CuHfN2 (I41/amd) by HSE06 → formation energy -0.67 eV/atom